When CuInGeS4 (Imma) is calculated with r²SCAN+rVV10, the cell volume per atom is 19 Å³/atom. When LiRhF$_{6}$ (lithium rhodium fluoride) (R$\bar{3}$) is calculated with PBE, the largest site-resolved magnetic moment is 0.93 μ_B, the saturation magnetisation μ_0M_s is 0.21 T, the Fermi-level spin polarization magnitude is 100 % and the FM stabilisation energy against the most favourable competing order is 17 meV per magnetic atom. When Ba$_{4}$O$_{8}$IH (Amm2) is calculated with derived from G0W0@HSE06, the G0W0 correction to the HSE06 band gap is 0.87 eV. We ran r²SCAN+rVV10 on Cu$_{3}$K$_{2}$Cl$_{2}$F$_{6}$ (R$\bar{3}$m) and found that its ρ is 3.24 g/cm³, its energy relative to competing phases is 102 meV per atom and its atomization energy per atom is 3.66 eV atom⁻¹. We ran r²SCAN+rVV10 on K2CuInCl6 (Fm-3m) and found that its computed band-gap energy is 0.1 eV. We ran HSE06+D3 on LiCuO2 (R-3m) and found that its computed band-gap energy is 2.5 eV. We ran r²SCAN+U on Ba2CrTcO6 (P63mc) and found that its magnetic moment per atom is 0.1 μB per atom. We ran r²SCAN on V$_{2}$FeOs intermetallic (Fm$\bar{3}$m) and found that its largest site-resolved magnetic moment is 2.33 μ_B, its saturation magnetisation μ_0M_s is 0.00 T, its Fermi-level spin polarization magnitude is 0.0 % and its FM stabilisation energy against the most favourable competing order is -10.4 meV per magnetic atom. We ran r²SCAN on cubic CeFe4As12 (Im-3) and found that its shear modulus μ is 103.3 GPa and its Young's modulus E is 244 GPa. When Pr$_{10}$Si$_{6}$O$_{20}$CN$_{6}$ (P$\bar{1}$) is calculated with HSE06 (remark: 4f levels left out), the computed min. direct gap is 4.90 eV. We ran PBE on KNaO (P-62m) and found that its ρ is 2.56 g/cm³ and its atomization energy per atom is 2.73 eV atom⁻¹. We ran HSE06 on Li$_{4}$PO$_{4}$F (Cc) and found that its computed min. direct gap is 8.12 eV. We ran r²SCAN on MgAgAu intermetallic (P3m1) and found that its ΔE$_{f}$ is -0.3 eV atom⁻¹. When Pb2O(SeO4) (C2/m) is calculated with r²SCAN+rVV10, the shear modulus μ is 19 GPa and the Young's modulus E is 50 GPa. We ran r²SCAN+U on FeP2O7 (C2) and found that its magnetic moment per atom is 0.4 μB per atom. We ran r²SCAN on PbCd2Se4 (P-3m1) and found that its ρ is 5.74 g/cm³, its energy relative to competing phases is 195 meV per atom and its atomization energy per atom is 2.59 eV atom⁻¹. When Tl$_{4}$CdTe$_{3}$ (thallium cadmium telluride) (Iba2) is calculated with r²SCAN+rVV10, the cell volume per atom is 32 Å³/atom. When La2MnH7 (R-3m) is calculated with PBE, the cell volume per atom is 15 Å³/atom. When La$_{4}$Sc$_{3}$O$_{10}$ (lanthanum scandium oxide) (I4/mmm) is calculated with PBE, the cell volume per atom is 14 Å³/atom. We ran r²SCAN on Ca$_{2}$Be$_{7}$N$_{6}$ (calcium beryllium nitride) (R3) and found that its cell volume per atom is 9 Å³/atom. We ran r²SCAN+rVV10 on RbPd$_{2}$F$_{5}$ (rubidium palladium fluoride) (Imma) and found that its magnetic moment per atom is 0.0 μB per atom. We ran PBE on MgGa2Se4 (I-4) and found that its cell volume per atom is 26 Å³/atom. We ran PBE on TiFeCo$_{3}$Al$_{3}$ intermetallic (R3m) and found that its ΔE$_{f}$ is -0.6 eV atom⁻¹. We ran r²SCAN+rVV10, harmonic on Li$_{2}$CsAsS$_{4}$ (I$\bar{4}$2m) (element: Li) and found that its lowest Γ-point optical phonon frequency (r2SCAN, negative if imaginary) is 48 cm^-1, its maximum Γ-point phonon frequency ω$_{max}$ (r²SCAN, no non-analytic term correction) is 408 cm^-1, its softest cell-doubling zone-boundary phonon in r2SCAN (imaginary frequencies given as negative) is 25 cm^-1, its most negative vibrational frequency with the r2SCAN meta-GGA (0 if all frequencies are real) is 0 cm^-1, its r²SCAN maximum phonon frequency ω$_{max}$ is 435 cm^-1 and its mean phonon wavenumber at the r²SCAN level is 203 cm^-1.